Computed values

gas-phase dissociative ionization e⁻ + ZrEt → Zr⁺ + C2H5 + 2 e⁻ | r2SCAN-D4//ωB97X-D3(BJ) (remark: not checked against measurements; a ground state's spin is unsure; an atom's spin-orbit lowering may be too small) | thermochemical threshold energy at 0 K 8.74 eV